DFT results

Compound  System  Functional  Remark  O 1s XPS binding energy shift (initial-state approximation) referenced to the mean of all O sites in the defect-free film [eV]  Defect-induced initial-state shift in the O 1s binding energy of the same atom [eV]
amorphous In-Ga-Zn oxide (In:Ga:Zn = 2:1:1)  O atom (bonded to 1 In, 1 Ga and 1 Zn; 3.01 Å from the defect) at an O vacancy (charge +2; the missing O was bonded to 2 In and 2 Ga; nearest metals In at 2.2 Å, In at 2.5 Å, Ga at 2.5 Å, Ga at 2.6 Å and In at 3.0 Å)  r2SCAN  not checked against measurements; a learned potential made the glass; includes a lasting rearrangement of the glass; without the cell's charged background, about 0.2 eV higher per unit of positive charge; with the core hole its sign may differ  -0.04  0.28
In-Ga-Zn oxide (amorphous, 2:2:1 metal atomic ratio)  O atom (bonded to 1 In, 1 Ga and 1 Zn; 2.74 Å from the defect) at interstitial H (charge +1; as a hydroxyl; nearest metals Ga at 2.3 Å, Ga at 2.5 Å, Zn at 2.6 Å, In at 2.7 Å and Zn at 3.2 Å)  r2SCAN  not checked against measurements; a learned potential made the glass; without the cell's charged background, about 0.2 eV higher per unit of positive charge; with the core hole its sign may differ  -0.31  0.09
amorphous oxide of In and Zn in the atomic ratio 1:1  O atom (bonded to 1 In and 3 Zn; 3.27 Å from the defect) at an O vacancy (charge +2; the missing O was bonded to 2 In and 2 Zn; nearest metals Zn at 2.1 Å, In at 2.3 Å, In at 2.5 Å, Zn at 3.0 Å and Zn at 3.1 Å)  r2SCAN  not checked against measurements; a learned potential made the glass; without the cell's charged background, about 0.2 eV higher per unit of positive charge; with the core hole its sign may differ  -0.05  -0.13
a-InGaZnO<sub>4</sub> (low density, 5.53 g/cc)  O atom (bonded to 2 In and 1 Zn; 2.87 Å from the defect) at interstitial H (charge -1; as H on metal; nearest metals In at 1.8 Å, In at 2.1 Å, Zn at 2.9 Å, In at 3.4 Å and In at 3.5 Å)  r2SCAN  not checked against measurements; a learned potential made the glass; usually not the lowest form at this charge; without the cell's charged background, about 0.2 eV higher per unit of positive charge; with the core hole its sign may differ  -0.32  -0.07
amorphous oxide of In and Ga in the atomic ratio 1:1  O atom (bonded to 2 In and 1 Ga; 2.56 Å from the defect) at an O vacancy (charge 0; the missing O was bonded to 1 In and 3 Ga; nearest metals In at 1.5 Å, Ga at 1.6 Å, Ga at 2.7 Å, Ga at 2.7 Å and Ga at 3.1 Å)  r2SCAN  not checked against measurements; a learned potential made the glass; includes a lasting rearrangement of the glass; with the core hole its sign may differ  -0.15  0.04
In-Ga-Zn oxide (amorphous, 5:1:6 metal atomic ratio)  O atom (bonded to 2 In and 2 Zn; 2.88 Å from the defect) at interstitial H (charge +1; as a hydroxyl; nearest metals Zn at 2.5 Å, Zn at 2.6 Å, In at 2.6 Å, In at 2.6 Å and In at 2.8 Å)  r2SCAN  not checked against measurements; a learned potential made the glass; without the cell's charged background, about 0.2 eV higher per unit of positive charge; with the core hole its sign may differ  0.14  0.08
amorphous oxide of Ga and Zn in the atomic ratio 1:2  O atom (bonded to 4 Zn; 2.70 Å from the defect) at an O vacancy holding two H (charge +2; as one H on metal and a hydroxyl; the missing O was bonded to 1 Ga and 3 Zn; nearest metals Ga at 1.9 Å, Zn at 1.9 Å, Zn at 2.1 Å, Zn at 2.8 Å and Zn at 3.3 Å)  r2SCAN  not checked against measurements; a learned potential made the glass; without the cell's charged background, about 0.2 eV higher per unit of positive charge; with the core hole its sign may differ  0.44  0.52
amorphous In-Ga-Zn oxide (In:Ga:Zn = 1:3:2)  O atom (bonded to 2 In and 1 Ga; 3.17 Å from the defect) at interstitial H (charge +1; as a hydroxyl; nearest metals Zn at 2.5 Å, In at 2.7 Å, Zn at 2.8 Å, Ga at 3.0 Å and Zn at 3.0 Å)  r2SCAN  not checked against measurements; a learned potential made the glass; without the cell's charged background, about 0.2 eV higher per unit of positive charge; with the core hole its sign may differ  0.15  -0.05